non-crystalline 58.9SnO2-30SiO2-11.1Ga2O3 (mol%)
functional: r2SCAN+rVV10
remark: a learned potential made the glass
mean Born charge of Ga: 3.03 e
mean Born charge of O: -1.90 e
mean Born charge of Si: 3.36 e
mean Born charge of Sn: 3.95 e

non-crystalline 57.7SiO2-15.3Al2O3-19.6ZnO-7.4La2O3 (mol%)
functional: r2SCAN+rVV10
remark: a learned potential made the glass
mean Born charge of Al: 2.72 e
mean Born charge of La: 3.91 e
mean Born charge of O: -1.79 e
mean Born charge of Si: 3.17 e
mean Born charge of Zn: 2.07 e

non-crystalline 85.7HfO2-11.4Ta2O5-2.9La2O3 (mol%)
functional: r2SCAN+rVV10
remark: a learned potential made the glass
mean Born charge of Hf: 5.06 e
mean Born charge of La: 4.38 e
mean Born charge of O: -2.50 e
mean Born charge of Ta: 5.87 e

amorphous Hf65Ta35 oxide
functional: r2SCAN+rVV10
remark: a learned potential made the glass
mean Born charge of Hf: 5.16 e
mean Born charge of O: -2.49 e
mean Born charge of Ta: 5.91 e

non-crystalline Si28Ga10Se62
functional: r2SCAN+rVV10
remark: a learned potential made the glass
mean Born charge of Ga: 2.13 e
mean Born charge of Se: -1.29 e
mean Born charge of Si: 2.10 e

non-crystalline 62.6In2O3-37.4SnO2 (mol%)
functional: r2SCAN+rVV10
remark: a learned potential made the glass
mean Born charge of In: 3.28 e
mean Born charge of O: -2.13 e
mean Born charge of Sn: 4.02 e

non-crystalline 35.1Ta2O5-35.1GeO2-29.7TiO2 (mol%)
functional: r2SCAN+rVV10
remark: a learned potential made the glass
mean Born charge of Ge: 4.00 e
mean Born charge of O: -2.35 e
mean Born charge of Ta: 6.07 e
mean Born charge of Ti: 4.92 e

non-crystalline 91.3SiO2-5.4Al2O3-3.3B2O3 (mol%)
functional: r2SCAN+rVV10
remark: a learned potential made the glass
mean Born charge of Al: 2.62 e
mean Born charge of B: 2.17 e
mean Born charge of O: -1.61 e
mean Born charge of Si: 3.22 e

non-crystalline Hf0.78Y0.22O0.811N0.719
functional: r2SCAN+rVV10
remark: a learned potential made the glass
mean Born charge of Hf: 4.69 e
mean Born charge of N: -3.24 e
mean Born charge of O: -2.68 e
mean Born charge of Y: 3.88 e

non-crystalline 94.2HfO2-5.8Ta2O5 (mol%)
functional: r2SCAN+rVV10
remark: a learned potential made the glass
mean Born charge of Hf: 5.07 e
mean Born charge of O: -2.50 e
mean Born charge of Ta: 5.84 e

non-crystalline 24.2Ta2O5-47.2ZrO2-28.6HfO2 (mol%)
functional: r2SCAN+rVV10
remark: a learned potential made the glass
mean Born charge of Hf: 5.22 e
mean Born charge of O: -2.53 e
mean Born charge of Ta: 6.04 e
mean Born charge of Zr: 5.27 e

non-crystalline 41.7In2O3-25Ga2O3-33.3GeO2 (mol%)
functional: r2SCAN+rVV10
remark: a learned potential made the glass
mean Born charge of Ga: 2.99 e
mean Born charge of Ge: 3.51 e
mean Born charge of In: 3.28 e
mean Born charge of O: -2.03 e